Computed values

formula & space group & functional & result \\
\hline
hexagonal ErRhSn & P$\bar{6}$2m, #189 & DFT (r2SCAN) & Er c-axis RMS displacement at 298 K 0.081 Å; u$_{rms}$ of Er perpendicular to c at 298 K 0.087 Å; Rh c-axis RMS displacement at 298 K 0.101 Å; u$_{rms}$ of Rh perpendicular to c at 298 K 0.082 Å; Sn c-axis RMS displacement at 298 K 0.088 Å; u$_{rms}$ of Sn perpendicular to c at 298 K 0.081 Å \\
tetragonal Ag$_2$BeGeO$_4$ & I$\bar{4}$, #82 & DFT (r2SCAN) & Ag c-axis RMS displacement at 298 K 0.148 Å; u$_{rms}$ of Ag perpendicular to c at 298 K 0.113 Å; Be c-axis RMS displacement at 298 K 0.090 Å; u$_{rms}$ of Be perpendicular to c at 298 K 0.085 Å; Ge c-axis RMS displacement at 298 K 0.080 Å; u$_{rms}$ of Ge perpendicular to c at 298 K 0.074 Å \\
monoclinic lithium nickel oxide (LiNiO$_2$) & C2/m, #12 & r²SCAN+U & rms displacement of Li along the a axis at 298 K 0.119 Å; r.m.s. amplitude of vibration of lithium parallel to the b axis at 298 K 0.113 Å; Li c-axis RMS displacement at 298 K 0.108 Å; rms displacement of Ni along the a axis at 298 K 0.058 Å; r.m.s. amplitude of vibration of nickel parallel to the b axis at 298 K 0.050 Å; Ni c-axis RMS displacement at 298 K 0.063 Å \\
monoclinic PrHo$_3$S$_6$ & P2$_1$/m, #11 & DFT (r2SCAN) & rms displacement of S along the a axis at 298 K 0.086 Å; r.m.s. amplitude of vibration of sulfur parallel to the b axis at 298 K 0.086 Å; S c-axis RMS displacement at 298 K 0.085 Å \\